Calculated properties

[r2SCAN] non-crystalline Co₀.₈₉Ta₀.₁₁ (remark: a learned potential made the glass; some cells are partly ordered): harmonic lattice specific heat CV at 500 K = 0.335 kJ/(kg K), harmonic lattice specific heat CV at 600 K = 0.338 kJ/(kg K)
[r2SCAN+rVV10] glassy In₀.₅₄Sn₀.₃₁Zr₀.₁₅O₁.₇₃ (remark: a learned potential made the glass; this method failed its lab check; its conductivities tend to be low): Allen–Feldman thermal conductivity κAF at room temperature = 0.828 W/(m K), thermal diffusivity at room temperature = 0.336 mm²/s
[r2SCAN] glassy Hf₀.₅₈Al₀.₃₇Y₀.₀₅O₁.₇₉ (remark: a learned potential made the glass): static k value = 14.985
[r2SCAN+rVV10] amorphous Sb31As12Se52Te5 (remark: a learned potential made the glass; its conductivities tend to be high): 300 K min. thermal conductivity (Cahill-Pohl) = 0.25 W/(m K), κ_min (Cahill-Pohl, high-T limit) = 0.25 W/(m K), longitudinal wave velocity = 2.18 km/s, transverse elastic wave velocity = 1.15 km/s
[r2SCAN with HSE06's shift] glassy In₀.₅₃Sn₀.₃₂Al₀.₁₅O₁.₆₆ (remark: a learned potential made the glass): refractive index at a wavelength of 633 nm = 2.038
[r2SCAN] glassy Ge₀.₃₃Se₀.₂S₀.₄₇ (remark: a learned potential made the glass): static k value = 6.338
[r2SCAN+rVV10] glassy Si₀.₁₂Te₀.₈₂Se₀.₀₆ (remark: a learned potential made the glass; this method failed its lab check; its conductivities tend to be low): thermal conductivity (Allen-Feldman, 600 K) = 0.121 W/(m K)
[r2SCAN] non-crystalline Mo₀.₅₂W₀.₃₃B₀.₁₅ (remark: a learned potential made the glass): density ρ = 12.684 g/cc, average number of nearest neighbors per atom = 12.367, mean nearest-neighbour bond distance = 2.771 Å, formation energy per atom = 0.208 eV per atom
[r2SCAN+rVV10] amorphous Zr47La28Y25 oxide (remark: a learned potential made the glass): harmonic lattice specific heat CV at 100 K = 0.177 kJ/(kg K), harmonic lattice specific heat CV at 150 K = 0.268 kJ/(kg K), harmonic lattice specific heat CV at 200 K = 0.334 kJ/(kg K), harmonic lattice specific heat CV at 250 K = 0.380 kJ/(kg K), harmonic lattice specific heat CV at room temperature = 0.413 kJ/(kg K), harmonic lattice specific heat CV at 400 K = 0.452 kJ/(kg K)
[r2SCAN] non-crystalline Fe₀.₆₆B₀.₃₄ (remark: a learned potential made the glass; this method failed its lab check): vibrational contribution to the thermal conductivity at room temperature = 0.88 W/(m K)
[a learned potential] glassy silicon strontium oxynitride (Sr/(Si+Sr) = 0.21, N/(N+O) = 0.23): density ρ = 2.995 g/cc, total atomic number density = 71.694 atoms/nm³, average cation coordination number = 4.608
[r2SCAN+rVV10] amorphous Si21Se52Te27 (remark: a learned potential made the glass; this method failed its lab check; its conductivities tend to be low): thermal conductivity (Allen-Feldman, 100 K) = 0.116 W/(m K), thermal conductivity (Allen-Feldman, 150 K) = 0.123 W/(m K), thermal conductivity (Allen-Feldman, 200 K) = 0.127 W/(m K), thermal conductivity (Allen-Feldman, 250 K) = 0.129 W/(m K), thermal conductivity (Allen-Feldman, 400 K) = 0.133 W/(m K), thermal conductivity (Allen-Feldman, 500 K) = 0.134 W/(m K)
[r2SCAN+rVV10] amorphous Ge10Se57S33 (remark: a learned potential made the glass): electronic dielectric constant = 6.05, ε_static = 7.20
[r2SCAN+rVV10] glassy Sb₀.₃₄Te₀.₆₆ (remark: a learned potential made the glass): average Born dynamical charge of antimony = 3.99 e, average Born dynamical charge of tellurium = -2.05 e
[r2SCAN+rVV10] amorphous As37Te40Se23 (remark: a learned potential made the glass; this method failed its lab check; its conductivities tend to be low): Allen–Feldman thermal conductivity κAF at room temperature = 0.132 W/(m K), thermal diffusivity at room temperature = 0.105 mm²/s
[r2SCAN] non-crystalline Ni₀.₅₆Mo₀.₂₁B₀.₂₃ (remark: a learned potential made the glass; this method failed its lab check): κ_total(600 K) = 11.3 W/(m K)
[HSE06] glassy Si–N–O (40 at.% Si, 40 at.% N and 20 at.% O), electrons trapped by the film itself (remark: this method missed its lab check in oxides; a learned potential made the glass): standard deviation of the site distribution of vertical levels for the -1 to 0 transition, referenced to the valence band top = 0.73 eV, standard deviation of the site distribution of vertical levels for the -2 to -1 transition, referenced to the valence band top = 0.66 eV
[r2SCAN] non-crystalline Mo–B (70 at.% Mo and 30 at.% B) (remark: a learned potential made the glass): resistivity ρ at room temperature (Kubo-Greenwood) = 136 μΩ·cm
[r2SCAN+rVV10] glassy Sb₀.₅₄Se₀.₄₆ (remark: a learned potential made the glass; this method failed its lab check; its conductivities tend to be low): Allen–Feldman thermal conductivity κAF at room temperature = 0.191 W/(m K), thermal diffusivity at room temperature = 0.145 mm²/s
[r2SCAN] non-crystalline Ni–Pd (80 at.% Ni and 20 at.% Pd) (remark: a learned potential made the glass): harmonic lattice specific heat CV at 500 K = 0.356 kJ/(kg K), harmonic lattice specific heat CV at 600 K = 0.359 kJ/(kg K)
[HSE06] amorphous SnO2, P on O's site (remark: this method failed its lab check; a learned potential made the glass; often metastable): site-to-site standard deviation of the ε(+1/-1) transition level relative to the valence band maximum = 0.15 eV
[r2SCAN+rVV10] glassy Nb₀.₇₃Ge₀.₂₇O₂.₃₇ (remark: a learned potential made the glass): 300 K min. thermal conductivity (Cahill-Pohl) = 0.73 W/(m K), κ_min (Cahill-Pohl, high-T limit) = 0.78 W/(m K), longitudinal wave velocity = 4.08 km/s, transverse elastic wave velocity = 2.38 km/s
[r2SCAN+rVV10] glassy Al₀.₅₆Si₀.₃La₀.₁₄O₁.₆₅ (remark: a learned potential made the glass): density ρ = 3.518 g/cc, Young's modulus = 102.461 GPa, average cation coordination number = 4.717, mean nearest-neighbour bond distance = 1.923 Å, formation energy per atom = -3.216 eV per atom
[r2SCAN+rVV10] glassy Hf₀.₅₉Ti₀.₃₁Si₀.₁O₂ (remark: a learned potential made the glass): harmonic lattice specific heat CV at 500 K = 0.423 kJ/(kg K), harmonic lattice specific heat CV at 600 K = 0.439 kJ/(kg K)
[r2SCAN+rVV10] glassy Si₀.₅K₀.₃Na₀.₂O₁.₂₅ (remark: a learned potential made the glass): average Born dynamical charge of potassium = 1.16 e, average Born dynamical charge of sodium = 1.04 e, average Born dynamical charge of oxygen = -1.61 e, average Born dynamical charge of silicon = 2.91 e
[HSE06] amorphous Sc2O3, N on O's site, mean over sites (remark: this method missed its lab check; a learned potential made the glass): vertical CTL (0 → +1) vs. VBM = 0.16 eV, EC − Et, vertical transition 0 → +1 = 5.32 eV, vertical CTL (0 → -1) vs. VBM = 3.21 eV, EC − Et, vertical transition 0 → -1 = 2.28 eV, vertical CTL (-1 → 0) vs. VBM = 0.75 eV, EC − Et, vertical transition -1 → 0 = 4.74 eV
[r2SCAN+rVV10] glassy Ge₀.₄₄Te₀.₅₆ (remark: a learned potential made the glass): harmonic lattice specific heat CV at 100 K = 0.190 kJ/(kg K), harmonic lattice specific heat CV at 150 K = 0.215 kJ/(kg K), harmonic lattice specific heat CV at 200 K = 0.225 kJ/(kg K), harmonic lattice specific heat CV at 250 K = 0.231 kJ/(kg K), harmonic lattice specific heat CV at room temperature = 0.234 kJ/(kg K), harmonic lattice specific heat CV at 400 K = 0.237 kJ/(kg K)
[r2SCAN] non-crystalline Mo₀.₇₇Co₀.₂₃ (remark: a learned potential made the glass; some cells are partly ordered): harmonic lattice specific heat CV at 500 K = 0.279 kJ/(kg K), harmonic lattice specific heat CV at 600 K = 0.281 kJ/(kg K)
[HSE06] glassy Nb–O (28.6 at.% Nb and 71.4 at.% O), nitrogen on the oxygen site, site mean, εF = ε_VBM, chemical potentials taken from the total energies of the N₂ and O₂ molecules (remark: this method failed its lab check; a learned potential made the glass): E_form for charge state +1 = 2.15 eV, E_form for charge state 0 = 5.16 eV, E_form for charge state -1 = 6.88 eV
[r2SCAN+rVV10] amorphous In58Sn30Ga12 oxide (remark: a learned potential made the glass): density ρ = 6.602 g/cc, Young's modulus = 109.481 GPa, average cation coordination number = 5.556, mean nearest-neighbour bond distance = 2.098 Å, formation energy per atom = -1.795 eV per atom
[HSE06] glassy Al–Si–O (25 at.% Al, 12.5 at.% Si and 62.5 at.% O), copper on the aluminum site (remark: this method failed its lab check; a learned potential made the glass; HSE06 spreads holes too much in silica): site-to-site standard deviation of the ε(0/-1) transition level relative to the valence band maximum = 0.41 eV, site-to-site standard deviation of the ε(-1/-2) transition level relative to the valence band maximum = 0.54 eV
[r2SCAN+rVV10] amorphous Si93Ti7 oxide (remark: a learned potential made the glass; the cells have voids; this method failed its lab check; its conductivities tend to be low): Allen–Feldman thermal conductivity κAF at room temperature = 0.922 W/(m K), thermal diffusivity at room temperature = 0.569 mm²/s